We ran HSE06-D3(BJ)//r²SCAN+rVV10 on the etch step (*N)2ZrF2 + H2O(g) → (*N)ZrF2(OH) + *NH (H2O breaking the Zr-N back bond; once the site has reacted with 1 HF; Zr in place of the reacting Si atom; the site also has a dative bond to *NH; the site also has a dative bond to *NH2) on (0001) face of beta-Si3N4 carrying 6.0 NH2 and 6.0 NH groups per square nanometer (supercell cross-section 1.50 nm²) (remark: not checked against measurements; other bonds change too) and found that its reaction energy (from the separated reactants to the product, at the best site found) is -0.83 eV.
When a free-standing (111) film of 10 cation layers cut from polar orthorhombic (Pca21) ZrO2 (polar axis c, with 4 H2O taken up on each face and 1 × (H⁺ taken off on the positive face and H⁺ added on the negative face) per 46 Å² cell) is calculated with PBEsol on r²SCAN+rVV10 geometries (remark: not checked against measurements; some molecules are loosely bound and turn easily; sensitive to the arrangement of H), the vacuum level at the polarization's positive face minus that at its negative face is 0.98 eV.
We ran r²SCAN+rVV10 on the etch step *NbO + *F → NbOF(g) (the Nb is an adatom, and takes F from the terrace) on Nb(110) with 7.3 F per nm² on its terrace (1.23 nm² cell) and found that its Bader charge of the reacting F atom at the transition state is -0.79 e.
When the Σ15 (5-12)[11-2] symmetric tilt grain boundary in diamond-cubic C is calculated with r2SCAN (remark: not checked against measurements; a lower structure may exist), the work of separation to the crystal's plain, relaxed faces is 6.16 J/m².
When the reaction Hf(NMe2)4 → C8H23HfN4* + H* (by C-H scission; Hf(NMe2)4 = tetrakis(dimethylamido)hafnium) at a full inhibitor layer of diethyl sulfide (bound by Et2S → C4H9S* + ½ H2; 2.7 per nm²) on clean (111) facet of Cu (simulation cell cross-section 1.48 nm²) is calculated with optB88-vdW//r²SCAN+rVV10 (remark: not checked against measurements; a product has no bond to the surface, and might desorb; the inhibitors move aside, over an unknown barrier), the reaction energy (from the separated reactants to the adsorbed products) is 0.56 eV.
When cyclo[SiSiSi] adsorbed on Rh(111) is calculated with rev-vdW-DF2 (remark: an adsorbate's atoms are at most weakly bonded to each other), the net Bader charge on the adsorbate is 1.98 e, the work function change on adsorption (one adsorbate per 1.01 nm²) is -0.23 eV and the highest harmonic wavenumber of the adsorbate is 313 cm-1.
When [Si(C2H4NO2)2(OH)2](aq) + H2O ⇌ [Si(C2H4NO2)2(OH)3]⁻(aq) + H⁺(aq) (ligand, in any protonation state: glycinate) is calculated with LC-ωPBE-D3(BJ)/SMD//B3LYP-D4 with no outer waters and a literature proton hydration energy (remark: the same calculation in ωB97M-V/SMD missed its lab check; the method's mean absolute error on like measurements is 4.1 log units), the pKa at 25 °C is 17.6.
When the splitting of adsorbed CH3CH2CH3 into adsorbed CH3CH2CH2 and one hydrogen adatom on the silicon-terminated (10-11) plane of hexagonal MoSi2 is calculated with RPBE//rev-vdW-DF2 (remark: the reactant is unbound in this method, so this means little), the activation barrier from the adsorbed reactant is 1.76 eV.
We ran LAK ΔSCF on r²SCAN geometries on a hydroxyl's O at interstitial H (charge +1) in amorphous In-Ga-Zn oxide (In:Ga:Zn = 1:1:4) (remark: a learned potential made the glass; some sites include a lasting rearrangement of the glass) and found that its scatter (1σ) of the core-level O 1s binding-energy shift (over 15 sites) is 0.49 eV.
When the reaction Si-H* + SiH3(NSi2H6) → Si-SiH3* + disilazane on Si(100)-(2×1) with two H per dimer, one on each dimer atom (1.18 nm² supercell, gas pressure 10 Pa) is calculated with transition-state theory on r²SCAN+rVV10 (remark: this method missed its lab check on sticking probabilities), the Arrhenius activation energy of the reaction from the adsorbed state (250 °C) is 1.71 eV, the log10 of the prefactor of the reaction from the adsorbed state in s⁻¹ (250 °C) is 11.9, the log10 of the rate constant of the reaction from the adsorbed state in s⁻¹ (250 °C) is -4.6, the log10 of the reverse rate constant in s⁻¹ (250 °C) is -1.7 and the log10 of the reaction probability per collision (250 °C) is -18.5.
We ran HSE06 on non-defect Hf-O bond near the interface of a-InGa3Zn2O8 covered by a-HfO2 (3.0 Å into the amorphous HfO2 from interface 1, total charge 0, reaction: Hf-O + H2O → Hf-OH + H-O) (remark: one path at one site in one model; a route with other bond changes is lower; an end point may not be fully relaxed; may include a change elsewhere in the stack; the products have a lower arrangement; not checked against measurements) and found that its reverse barrier is 0.70 eV.
We ran scalar-relativistic r²SCAN on an isolated pair of neutral Be and F atoms (lowest electronic state found, classical scattering by the repulsive part of the potential, F striking Be at rest, by laboratory energy) (remark: not checked against measurements) and found that its nuclear stopping cross section (at 311 eV) is 156 eV Å², its nuclear stopping cross section (at 932 eV) is 214 eV Å², its nuclear stopping cross section (at 3108 eV) is 240 eV Å² and its nuclear stopping cross section (at 9324 eV) is 227 eV Å².
We ran RPBE//r²SCAN+rVV10 on the etch step (*O)3SiF + HF(g) + H2O(g) → (*O)2SiF2 + *OH + H2O(g) (HF breaking the Si-O back bond, with H2O as the proton's relay) on amorphous SiO2 surface with an OH density of 4.1 nm⁻² (initial bond lengths at one Si site: Si–F 1.58 Å, Si–O 1.60, 1.61, 1.63 Å, cell area 1.45 nm²) (remark: r2SCAN+rVV10 missed its lab check on barriers; one patch of a glass that a learned potential made; one site of one small amorphous model; the reference surface relaxed to a lower form; the surface is metastable, as it has a lower form) and found that its activation barrier (from the adsorbed state) is 0.96 eV, its transition-state energy (relative to the separated reactants) is 0.53 eV and its reverse barrier (from the adsorbed products) is 2.02 eV.
When O-vacancy defect near the interface of an amorphous Al2O3 film on amorphous SiO2 (1.2 Å into the amorphous Al2O3 from interface 1, total charge +2, reaction: H in the O vacancy + H on a nearby anion → the vacancy + H2) is calculated with r2SCAN (remark: one path at one site in one model; an end point may not be fully relaxed; more than one step, with one saddle converged; not checked against measurements), the reverse barrier is 0.52 eV.
When a vacancy of As in zinc-blende GaAs (F-43m) (net spin 1 μB at charge 0 and 0 μB at charge -1) is calculated with DD-r²SCAN (remark: one charge is never the lowest (negative U)), the mass-weighted displacement ΔQ between the charge states (0/-1) is 10.89 amu^½ Å and the largest displacement of an atom between the charge states (0/-1) is 0.94 Å.
We ran rev-vdW-DF2 on an ordered monolayer of the carboxylic acid C13H10O2 (R-COOH → RCOO* + ½ H2, R = biphenyl-4-yl) on bare Ru(0001) (3.17 molecules per nm², 1 per cell) (remark: not checked against measurements) and found that its reaction energy per molecule (from the uncoated surface and the gas, negative if favourable) is -1.85 eV, its reaction energy per area (from the uncoated surface and the gas, negative if favourable) is -5.9 eV/nm² and its work function of the uncoated surface is 5.38 eV.